DFT results

Formula; Symmetry; Theory; Remark; Formation energy from the elements [eV atom⁻¹]
Cd1 K1 S4 Tl1 Zr1; I222; PBEsol; -; -1.0
B4 Co1 Mn1 Ni2; Pm; WC; doubtful: it includes the strain energy of another functional's geometry; -0.4